Simulation summary

At the r2SCAN+rVV10 level, polar orthorhombic (Pca21) ZrO2 with Sn on 6.25% of the cation sites ((001) film at +2% biaxial strain, one quasi-random Zr30Sn2O64 cell, uniform polarization reversal with oxygen crossing the cation planes, through Pbcm) shows an average relative displacement of anions and cations on polarization reversal of 0.776 Å and a Z* of an anion averaged over its travel of -2.08 e.

According to r2SCAN+rVV10, Be-Ti co-doped wurtzite AlN with 25% Be and 25% Ti on the cation sites (stress-free, single Al$_{24}$Be$_{12}$Ti$_{12}$N$_{48}$ special quasirandom structure, collective polarization reversal through the hexagonal-BN-like intermediate) has an average relative displacement of anions and cations on polarization reversal of 1.026 Å and a Z* of an anion averaged over its travel of -2.96 e.

At the r2SCAN+rVV10 level, lanthanum- and cerium-doped Pca2_1 Hf$_{0.5}$Zr$_{0.5}$O$_2$ with the two dopants on 6.25% and 3.12% of the cation sites respectively and 1.56% of the O sites vacant for charge compensation (stress-free cell, one SQS of composition Zr$_{15}$Hf$_{14}$La$_2$CeO$_{63}$, uniform +P to -P reversal, polar ↔ spacer layers) shows an average relative displacement of anions and cations on polarization reversal of 0.499 Å and a Z* of an anion averaged over its travel of -1.96 e.

At the r2SCAN+rVV10 level, polar orthorhombic (Pca21) Hf0.5Zr0.5O2 with Y on 6.25% of the cation sites and H on 3.12% of the anion sites (stress-free, one quasi-random Hf15Zr15Y2O62H2 cell, uniform polarization reversal with the polar and spacer layers swapping roles) shows an average relative displacement of anions and cations on polarization reversal of 0.556 Å and a Z* of an anion averaged over its travel of -1.93 e.

According to r2SCAN+rVV10, ZrO$_2$ (polar orthorhombic Pca2₁) doped with Zn on 3.12% of the cation sublattice and charge-balanced by vacancies on 1.56% of O sites ((001) film with ε$_{xx}$ = ε$_{yy}$ = 0% in the film plane, one Zr$_{31}$ZnO$_{63}$ SQS supercell, all polar units switched together via the tetragonal phase) has an average relative displacement of anions and cations on polarization reversal of 0.536 Å and a Z* of an anion averaged over its travel of -1.97 e.

According to r2SCAN+rVV10, Be-Zr co-doped wurtzite GaN with 8.33% Be and 8.33% Zr on the cation sites (stress-free, single Ga$_{40}$Be$_4$Zr$_4$N$_{48}$ special quasirandom structure, collective polarization reversal through the hexagonal-BN-like intermediate) has an average relative displacement of anions and cations on polarization reversal of 1.237 Å and a Z* of an anion averaged over its travel of -2.97 e.

At the r2SCAN+rVV10 level, ZrO$_2$ (polar orthorhombic Pca2₁) doped with La on 6.25% of the cation sublattice and charge-balanced by vacancies on 1.56% of O sites (Zr$_{30}$La$_2$O$_{63}$ SQS (one configuration), (001) film strained biaxially by -1%, collective polarization reversal, anions crossing the cation planes, Pbcm-mediated) shows an average relative displacement of anions and cations on polarization reversal of 0.699 Å and a Z* of an anion averaged over its travel of -2.00 e.

According to r2SCAN+rVV10, HfO$_2$ (polar orthorhombic Pca2₁) doped with Gd on 12.5% of the cation sublattice and charge-balanced by vacancies on 3.12% of O sites ((111) film with ε$_{xx}$ = ε$_{yy}$ = 0% in the film plane, one Hf$_{28}$Gd$_4$O$_{62}$ SQS supercell, all polar units switched together via the tetragonal phase) (remark: the tetragonal structure is distorted) has an average relative displacement of anions and cations on polarization reversal of 0.410 Å and a Z* of an anion averaged over its travel of -1.99 e.

At the r2SCAN+rVV10 level, Hf$_{0.5}$Zr$_{0.5}$O$_2$ (polar orthorhombic Pca2₁) doped with Mg on 6.25% of the cation sublattice and charge-balanced by vacancies on 3.12% of O sites ((001) film with ε$_{xx}$ = ε$_{yy}$ = -2% in the film plane, one Hf$_{15}$Zr$_{15}$Mg$_2$O$_{62}$ SQS supercell, all polar units switched together via the tetragonal phase) shows an average relative displacement of anions and cations on polarization reversal of 0.504 Å and a Z* of an anion averaged over its travel of -2.05 e.

At the r2SCAN+rVV10 level, Zn-Hf co-doped wurtzite GaN with 8.33% Zn and 8.33% Hf on the cation sites (biaxially strained (0%) (0001) film, single Ga$_{40}$Zn$_4$Hf$_4$N$_{48}$ SQS, coherent polarization reversal through the layered hexagonal phase) shows an average relative displacement of anions and cations on polarization reversal of 1.245 Å and a Z* of an anion averaged over its travel of -2.98 e.

According to r2SCAN+rVV10, wurtzite GaN with Ca on 16.7% of the cation sites and Hf on 16.7% of the cation sites ((0001) film at +2% biaxial strain, one quasi-random Ga32Ca8Hf8N48 cell, uniform polarization reversal through the layered hexagonal structure) has an average relative displacement of anions and cations on polarization reversal of 1.083 Å and a Z* of an anion averaged over its travel of -3.14 e.

According to r2SCAN+rVV10, polar orthorhombic (Pca21) HfO2 with Ba on 3.12% of the cation sites and Mo on 3.12% of the cation sites (stress-free, one quasi-random Hf30BaMoO64 cell, uniform polarization reversal with oxygen crossing the cation planes, through Pbcm) has an average relative displacement of anions and cations on polarization reversal of 0.698 Å and a Z* of an anion averaged over its travel of -2.04 e.

At the r2SCAN+rVV10 level, lanthanum- and scandium-doped Pca2_1 ZrO$_2$ with the two dopants on 6.25% and 6.25% of the cation sites respectively and 3.12% of the O sites vacant for charge compensation (stress-free cell, one SQS of composition Zr$_{28}$La$_2$Sc$_2$O$_{62}$, uniform +P to -P reversal, polar ↔ spacer layers) (remark: a more distorted form of the stress-free polar phase is lower; includes an atom's hop to another site) shows an average relative displacement of anions and cations on polarization reversal of 0.487 Å and a Z* of an anion averaged over its travel of -1.97 e.

According to r2SCAN+rVV10, HfO$_2$ (polar orthorhombic Pca2₁) doped with Sc on 6.25% of the cation sublattice and charge-balanced by vacancies on 1.56% of O sites ((111) film with ε$_{xx}$ = ε$_{yy}$ = -1% in the film plane, one Hf$_{30}$Sc$_2$O$_{63}$ SQS supercell, all polar units switched together via the tetragonal phase) has an average relative displacement of anions and cations on polarization reversal of 0.555 Å and a Z* of an anion averaged over its travel of -1.95 e.

According to r2SCAN+rVV10, Hf$_{0.5}$Zr$_{0.5}$O$_2$ (polar orthorhombic Pca2₁) doped with Sc on 12.5% of the cation sublattice and charge-balanced by vacancies on 3.12% of O sites ((111) film, 0% biaxial strain, Hf$_{14}$Zr$_{14}$Sc$_4$O$_{62}$ SQS cell, homogeneous polarization switching with polar and spacer layers interchanged) has an average relative displacement of anions and cations on polarization reversal of 0.448 Å and a Z* of an anion averaged over its travel of -1.96 e.

At the r2SCAN+rVV10 level, cation-codoped polar orthorhombic HfO$_2$ containing Al (6.25% of cation sites) and Ta (6.25% of cation sites) (Hf$_{28}$Al$_2$Ta$_2$O$_{64}$ SQS (one configuration), (001) film strained biaxially by -2%, collective polarization reversal, anions crossing the cation planes, Pbcm-mediated) shows an average relative displacement of anions and cations on polarization reversal of 0.717 Å and a Z* of an anion averaged over its travel of -1.97 e.